optB88-vdW//r²SCAN+rVV10 run on amorphous SiO2 with 4.1×10¹⁴ OH/cm², reaction O-[C3H9Si]* + Ru(EtCp)2 → O-Ru(EtCp)* + [C3H9Si]EtCp (Ru(EtCp)2 = bis(ethylcyclopentadienyl)ruthenium) at a full inhibitor layer of (dimethylamino)trimethylsilane (bound by SiMe3(NMe2) + H* → SiC3H9* + C2H7N; 2.8 per nm²), less one molecule per cell,, cell footprint 1.45 nm² (remark: not checked against measurements; a higher saddle may lie on the way; from a constrained structure, not a true saddle; one patch of a glass that a learned potential made; the slab has a lower form) finished: ΔE‡ relative to the separated reactants = 2.83 eV, activation energy from the adsorbed state = 3.86 eV